Computed values

Task: estimate the r²SCAN result for AcAg2F8Pb (space group P-1, #2).
Answer: volume per atom 16.5 A^3/atom